{"compound": "gaseous InMe2(SiH3)⁺", "system": "doublet, cation of: dimethyl(silyl)indium", "method": "ωB97X-D3(BJ)", "Hirshfeld charge of the indium atom [e]": 0.73, "Hirshfeld charge on each CH3 ligand [e]": -0.01, "Hirshfeld charge of the silyl group [e]": 0.30, "net Hirshfeld spin population at the In site": 0.23, "Hirshfeld spin on each CH₃ ligand": 0.07, "Hirshfeld ρ_spin(SiH₃)": 0.63}
{"compound": "amorphous InGaZnO4 of low density (5.53 g/cm³)", "system": "Zn atom (bonded to 4 O; 2.51 Å from the defect) at interstitial H (charge -1; as a hydroxyl; nearest metals Zn at 2.5 Å, Ga at 2.6 Å, In at 2.7 Å, Zn at 2.8 Å and Ga at 3.0 Å)", "method": "LAK on r2SCAN geometries", "remark": "such values missed their lab check; a learned potential made the glass; the structure isn't a minimum in HSE06; metals trap two of the electrons, and in HSE06 such forms are almost never as stable as charge +1; includes a lasting rearrangement of the glass", "C_Q(⁶⁷Zn) [MHz]": -14.0}
{"compound": "a-InGaZnO (In:Ga:Zn = 2:1:1)", "system": "11 non-hydroxyl O atoms (those within 4 Å of the defect) at interstitial H (charge -1; as a hydroxyl; nearest metals In at 2.6 Å, In at 2.7 Å, Zn at 2.8 Å, Ga at 2.8 Å and Zn at 3.2 Å)", "method": "r²SCAN", "remark": "not checked against measurements; a learned potential made the glass; it may ionize in a larger cell; metals trap two of the electrons, and in HSE06 such forms are almost never as stable as charge +1; without the cell's charged background, about 0.2 eV higher per unit of positive charge", "average O 1s XPS binding-energy shift (initial-state approximation, referenced to the same atoms without the defect) [eV]": -0.06}
{"compound": "bare Cu(111) surface", "system": "Cl atom (in Cl3Si; bonded to Si; one of 2 alike) of reacted SiCl4 (split into Cl3Si (on Cu) and Cl (on Cu)), surface coverage 1.14 nm⁻²", "method": "RPBE ΔSCF on r2SCAN+rVV10 geometries", "remark": "its lab check passed, but had no case like this; other products may be lower", "BE(Cl 2p3/2) relative to the Fermi edge with single-line experimental calibration [eV]": 199.00}
{"compound": "Si(100)-2×1:H, with a single H on every dimer atom", "system": "reaction Si-H* + SiH3(NSi2H6) → Si-NSi2H6* + SiH4, supercell area of 1.18 nm²", "method": "r2SCAN+rVV10", "final-state (FS) bond length of the new Si–N bond [angstrom]": 1.75}
{"compound": "gaseous ZrCp2(NH2)2", "method": "PBE0-D3(BJ)", "μ [D]": 0.36, "ε_HOMO [eV]": -5.72, "calculated E_LUMO − E_HOMO [eV]": 5.49, "zero-point energy (ZPE) [kJ mol⁻¹]": 575.9, "standard entropy S° at 298 K [J/(mol K)]": 476, "strongest IR band position (harmonic) [cm^-1]": 813}
{"compound": "the gas-phase dissociation TaCl4(OH)⁺ → TaCl4 + OH⁺", "method": "ωB97M-V//ωB97X-D3(BJ)", "remark": "not checked against measurements", "dissociation energy at 0 K [eV]": 7.23}
{"compound": "interstitial C at the coincidence interface of C54 TiSi2(001) with Si-terminated 3C-SiC(111)", "system": "one solute in every 0.59 nm², 3:7 surface cells coincident, 10.7° twist, SiC lattice strained by 1.6% and 1%, axes ordered from a (shortest) to c (longest)", "method": "r²SCAN", "remark": "not checked against measurements; an idealized interface, with no sites tried inside the SiC; includes a transfer of charge that parted faces wouldn't have", "ΔE_FS of an interstitial solute, bulk TiSi2 site to SiC fracture surface (negative if bound) [eV]": -1.00}